compound & symmetry & theory & Hill shear modulus [GPa] & Young's modulus (Voigt–Reuss–Hill average) [GPa] & elastic stiffness constant C$_{11}$ [GPa] & elastic stiffness constant C$_{12}$ [GPa] & elastic stiffness constant C$_{13}$ [GPa] & elastic stiffness constant C$_{33}$ [GPa] \\
\hline
BaAlSi & P$\bar{6}$m2 & PET-MAD-S 1.6 (machine-learned potential) & 40.73 & 98.20 & 124.5 & 33.31 & 24.58 & 92.78 \\